Computed values

Crystal; Space group; System; Functional; Computed VBM–CBM gap [eV]
BeAl2Te3Se; P1; uniaxial [100] strain of -3%; LDA; 1.37
K2PbSnP2; P3m1; -; HSE06; 1.07
TiRu2; P-6m2; lattice parameters set to MoRu2 values; HSE06; 0.00
IrPt2Al2; C2/m; -; rev-vdW-DF2; 0.00